| crystal | symmetry | method | formation enthalpy [eV per atom] |
|---|---|---|---|
| KInAg2F4 | Pm | DFT (LDA) | -1.77 |